First-principles data

crystal	space group	system	method	remark	calculated VBM–CBM gap [eV]
In2Sc3YN6	P3m1	-	HSE06	-	1.53
NbHfF6	Fm-3m	-	r²SCAN	doubtful: a missing or small moment may come from starting with too little spin, or none	0.00
MoW2TaAs4	Amm2	on the lattice of TaW2MoP4	r²SCAN	-	0.00
AlGaIn5AsSb6	Cm	-	HSE06	-	0.40